Computed values

According to HSE06, a complex of a substitutional Ti impurity at the Si site and Si on the N site (Ti_Si–Si_N) in beta-Si3N4 (P63/m, #176) (charge 0, spin 1/2, on the N site with 3 Si at a mean 1.73 Å, about Cs symmetry, nucleus: Ti with 4 N at 2.15 to 2.52 Å and 1 Si at 2.32 Å, part of the defect and with the most spin) (remark: transition-metal guests' couplings missed their lab check; much of the isotropic part may be the PAW potential's error; the orbital term is left out, and may be large) has a principal value of A(⁴⁷Ti) with the smallest magnitude of 29.2 MHz, a principal value of A(⁴⁷Ti) with the second-largest magnitude of 30.9 MHz, a ⁴⁷Ti hyperfine matrix eigenvalue with the largest absolute value of 67.1 MHz and a core contribution to A_iso(⁴⁷Ti) of 48.1 MHz.
According to HSE06, a complex of an O vacancy and a substitutional Ti impurity at the Zr site (V_O–Ti_Zr) in monoclinic ZrO2 (charge 0, spin 1, on the O site with 3 Zr at a mean 2.09 Å, about C1 symmetry, nucleus: Ti with 6 O at 2.04 to 2.28 Å, part of the defect and with the most spin) (remark: transition-metal guests' couplings missed their lab check; much of the isotropic part may be the PAW potential's error; the orbital term is left out, and may be large) has a principal value of A(⁴⁷Ti) with the smallest magnitude of 0.76 MHz, a principal value of A(⁴⁷Ti) with the second-largest magnitude of 9.48 MHz, a ⁴⁷Ti hyperfine matrix eigenvalue with the largest absolute value of 30.9 MHz and a core contribution to A_iso(⁴⁷Ti) of 35.7 MHz.
At the HSE06 level, a substitutional Ru impurity at the Ti site (Ru_Ti) in rutile (TiO2) (charge 0, spin 1, about D2h symmetry, nucleus: Ti with 6 O at 1.91 to 1.99 Å, 3.59 Å from the atom with the most spin, mean of 4 alike) (remark: hardly checked against measurements for such a metal) shows a principal value of A(⁴⁷Ti) with the smallest magnitude of -0.13 MHz, a principal value of A(⁴⁷Ti) with the second-largest magnitude of -0.24 MHz, a ⁴⁷Ti hyperfine matrix eigenvalue with the largest absolute value of -0.95 MHz and a core contribution to A_iso(⁴⁷Ti) of 0.22 MHz.
At the HSE06 level, a substitutional Ni impurity at the Ti site (Ni_Ti) in tetragonal SrTiO3 (charge -2, spin 1, about C4h symmetry, nucleus: Ti with 6 O at 1.82 to 2.05 Å, 3.85 Å from the atom with the most spin, mean of 6 alike) (remark: hardly checked against measurements for such a metal; some of the distortion may be the host's own) shows a principal value of A(⁴⁷Ti) with the smallest magnitude of -1.86 MHz, a principal value of A(⁴⁷Ti) with the second-largest magnitude of -1.87 MHz, a ⁴⁷Ti hyperfine matrix eigenvalue with the largest absolute value of -2.81 MHz and a core contribution to A_iso(⁴⁷Ti) of 0.33 MHz.